formula  system  method  remark  result
clean Si(001)-(2×1) surface  reaction H2O(g) → OH* + H* (dissociative adsorption) at neighbouring atoms of two dimers in one row (bare Si and bare Si), 2.36 nm² surface cell  r²SCAN+rVV10  the path was followed in a higher electronic state  new O-Si bond length in the product 1.65 angstrom; new H-Si bond length in the product 1.49 angstrom
SiH₃N(CH₃)₂* → N(CH₃)₂* + SiH₃* on the Si-terminated C49-TiSi₂(021) surface (a < c < b)  -  RPBE//rev-vdW-DF2  not checked against measurements; the surface itself rearranges  ΔEr (each adsorbed species calculated separately) -0.65 eV
AlN (wurtzite)  (0001) film, εxx = εyy = -2%  HSE06 on r²SCAN+rVV10 geometries  this method missed its lab check  theoretical electronic band gap 6.02 eV
gas-phase reaction Sb(NMe2)3 + NH3 → Sb(NH2)(NMe2)2 + HNMe2  -  transition-state theory on ωB97M-V//PBE0-D3(BJ)  not checked against measurements; the barrier from the reactants' complex may be much higher  log10 of the effective first-order rate constant in s⁻¹ for 100 Pa of coreactant at 200 °C -6.6; log10 of the effective first-order rate constant in s⁻¹ for 100 Pa of coreactant at 300 °C -5.0; log10 of the effective first-order rate constant in s⁻¹ for 100 Pa of coreactant at 400 °C -3.9